{"compound": "AlGeTe3", "space_group": "R-3", "method": "r2SCAN with spin-orbit coupling", "band gap by r2SCAN with spin-orbit coupling [eV]": 1.24}
{"compound": "TiTeS", "space_group": "P3m1, no. 156", "method": "G0W0@r2SCAN", "narrowing of the bands at the Fermi level by G0W0 from r2SCAN [%]": -6, "occupied bandwidth by G0W0 from r2SCAN [eV]": 5.99, "quasiparticle weight Z at the Fermi level by G0W0 from r2SCAN": 0.64}
{"compound": "Ni4Ir", "space_group": "I4/m, no. 87", "method": "r2SCAN", "formation energy [eV per atom]": 0.0}
{"compound": "Nd2Cu2Hg", "space_group": "P4/mbm", "method": "rev-vdW-DF2", "remark": "4f moments left out", "magnetic moment [μB per atom]": 0.0}
{"compound": "NbFe3Ni12", "space_group": "P4/mmm, no. 123", "method": "r2SCAN", "shear modulus [GPa]": 104, "Young's modulus [GPa]": 269}
{"compound": "ThCu4Al8", "space_group": "I4/mmm, no. 139", "method": "r2SCAN, from the Fermi surface", "mean plasma frequency [eV]": 4.28}
{"compound": "WGe2", "space_group": "Pnma", "method": "r2SCAN", "magnetic moment [μB per atom]": 0.0}
{"compound": "cadmium monoxide", "space_group": "Fm-3m, no. 225", "measured": "density = 8.2 g/cm³ (rock-salt), cohesive energy = 148 kcal/mol, or 3.21 eV per atom (six-coordinate structure)", "method": "r2SCAN", "density [g/cm³]": 8.18, "energy above competing phases [meV/atom]": -339, "cohesive energy [eV/atom]": 3.21}
{"compound": "YCuOSe", "space_group": "P4/nmm, no. 129", "system": "temperature: 300, mass of: Cu, mass: 16.0", "method": "Boltzmann equation in the hybrid HSE06, with Cu's mass set to 16", "share of the lattice thermal conductivity that is tunnelling between modes at 300 K by the Boltzmann equation in HSE06, with one element's mass changed [%]": 5.46, "share of the heat-carrying phonons' scattering that is by four-phonon collisions at 300 K by the Boltzmann equation in HSE06, with one element's mass changed [%]": 13.1, "free path beyond which half of the heat is carried at 300 K by the Boltzmann equation in HSE06, with one element's mass changed [nm]": 6.9, "lattice thermal conductivity along a at 300 K by the Boltzmann equation in HSE06, with one element's mass changed [W/(m K)]": 5.12, "lattice thermal conductivity along b at 300 K by the Boltzmann equation in HSE06, with one element's mass changed [W/(m K)]": 5.12, "lattice thermal conductivity along c at 300 K by the Boltzmann equation in HSE06, with one element's mass changed [W/(m K)]": 1.71}
{"compound": "Sr6ScAl(BO3)6", "space_group": "R-3, no. 148", "method": "r2SCAN", "lattice thermal conductivity along a at 300 K by the Boltzmann equation in r2SCAN [W/(m K)]": 2.63, "lattice thermal conductivity along b at 300 K by the Boltzmann equation in r2SCAN [W/(m K)]": 2.63, "lattice thermal conductivity along c at 300 K by the Boltzmann equation in r2SCAN [W/(m K)]": 3.47, "free path beyond which half of the heat is carried at 300 K by the Boltzmann equation in r2SCAN [nm]": 25.5, "mean lattice thermal conductivity with one isotope of each element at 300 K by the Boltzmann equation in r2SCAN [W/(m K)]": 2.93, "share of the heat-carrying phonons' scattering that is by four-phonon collisions at 300 K by the Boltzmann equation in r2SCAN [%]": 5.9}
{"compound": "Ta4Al3", "space_group": "P6/mmm", "method": "r2SCAN", "bulk modulus [GPa]": 183}
{"compound": "Ga4GeSb2Se", "space_group": "I-4", "system": "temperature: 300", "method": "r2SCAN", "lattice thermal conductivity in its best direction at 300 K by the Boltzmann equation in r2SCAN [W/(m K)]": 10.47, "mean lattice thermal conductivity with one isotope of each element at 300 K by the Boltzmann equation in r2SCAN [W/(m K)]": 10.22, "share of the heat-carrying phonons' scattering that is by four-phonon collisions at 300 K by the Boltzmann equation in r2SCAN [%]": 8.8, "free path beyond which half of the heat is carried at 300 K by the Boltzmann equation in r2SCAN [nm]": 115.5, "lattice thermal conductivity along a at 300 K by the Boltzmann equation in r2SCAN [W/(m K)]": 10.47, "lattice thermal conductivity along b at 300 K by the Boltzmann equation in r2SCAN [W/(m K)]": 10.47}
{"compound": "Hf2TcIr (331)", "space_group": "Fm-3m, no. 225", "method": "r2SCAN", "work function [eV]": 4.0}
{"compound": "MgB4", "space_group": "Pnma", "system": "temperature: 300, grain: 20, mass of: Mg, mass: 1.0", "method": "Boltzmann equation in r2SCAN, with Mg's mass set to 1", "mean lattice thermal conductivity in grains of 20 nm at 300 K by the Boltzmann equation in r2SCAN, with one element's mass changed [W/(m K)]": 12.46}
{"compound": "Sc2AsS", "space_group": "R-3m, no. 166", "system": "wavelength: 633, thickness: 10", "method": "r2SCAN, from the optical spectrum", "plasma energy of the free electrons [eV]": 4.93}
{"compound": "C14 HfAl2", "space_group": "P63/mmc", "method": "r2SCAN+rVV10", "plasma frequency along a [eV]": 2.12, "plasma frequency along b [eV]": 2.12, "plasma frequency along c [eV]": 2.46, "highest plasma frequency of any direction [eV]": 2.46}